| formula | symmetry | system | theory | remark | ΔH_f [eV atom⁻¹] | expt. |
|---|---|---|---|---|---|---|
| Cu₂CdMnCl₆ | R3, no. 146 | - | PBE | doubtful: it includes the strain energy of another functional's geometry | -0.83 | - |
| BiNbAs₂Cl₂ | P6̄m2, no. 187 | - | optB88-vdW | - | -0.27 | - |
| CaH12O6Br2 | P321 | - | PBEsol | - | -1.28 | formation enthalpy -599 kcal/mol, or -1.237 eV/atom (298 K) |
| Ta₃TiVC₅ | I4mm, no. 107 | - | AM05 | doubtful: it includes the strain energy of another functional's geometry | -0.68 | - |
| ordered Ni₃Li₃ZnSn₀.₅Ge₀.₅ | Fmm2, no. 42 | - | LDA | - | -0.21 | - |
| Rb₂PbSnF₆ | P4/mmm, no. 123 | - | SevenNet-0 (machine-learned potential) | - | -2.45 | - |
| α-tin monoxide | - | - | SevenNet-l3i5 (machine-learned potential) | doubtful: it includes the strain energy of another functional's geometry | -1.27 | formation enthalpy -68.4 kcal/mol, or -1.48 eV/atom (single crystal, 298 K) |
| Ni6GaBi | Pmm2 | - | BLYP | doubtful: it includes the strain energy of another functional's geometry | 0.08 | - |
| IrAsS | Pmn2₁, no. 31 | - | PET-MAD-S 1.6 (machine-learned potential) | - | -0.68 | - |
| NbW3S4Se4 | P3m1 | - | SCAN | doubtful: it includes the strain energy of another functional's geometry | -0.73 | - |
| InGa₂P₃ | Imm2, no. 44 | - | PET-OMat-S (machine-learned potential) | - | -0.35 | - |
| Sc2Ge2Te5 | P3m1 | P3m1 order with 29% unlike pairs | PET-MAD-S 1.6 (machine-learned potential) | doubtful: it includes the strain energy of another functional's geometry | -0.74 | - |
| Pd₃TeSe₅ | P31m, no. 157 | - | PET-MAD-S 1.6 (machine-learned potential) | - | -0.32 | - |
| KV₈O₁₃ | P1, no. 1 | - | PBE+U | - | -2.47 | - |
| HfSnO2 | P321 | - | PBEsol | - | -1.68 | - |
| Ti₃Ta₅C₄ | P3m1, no. 156 | - | r²SCAN | - | -0.65 | - |
| InMnF₄ | P4̄3m, no. 215 | - | revPBE | doubtful: it includes the strain energy of another functional's geometry | -2.13 | - |
| Nb2WCN2 | Imm2 | - | SevenNet-l3i5 (machine-learned potential) | - | -0.58 | - |
| Ga₆Te₂Se₃S | Cm, no. 8 | - | LDA | doubtful: it includes the strain energy of another functional's geometry | -0.47 | - |
| BiSbTe₃ | C2/m, no. 12 | - | r2SCAN+D3(BJ) | doubtful: it includes the strain energy of another functional's geometry | -0.12 | - |
| Pd₃Ru₃GeSi₂ | P6̄, no. 174 | - | PBEsol | - | -0.36 | - |
| PtO₈ICl | R3, no. 146 | - | LDA | doubtful: it includes the strain energy of another functional's geometry | -0.14 | - |
| ordered Mg₀.₁Cd₀.₁Hg₀.₈Se | P3m1, no. 156 | - | MACE-MPA-0 (machine-learned potential) | - | -0.36 | - |
| AgLi₇O₄ | Cm, no. 8 | - | SevenNet-0 (machine-learned potential) | - | -1.54 | - |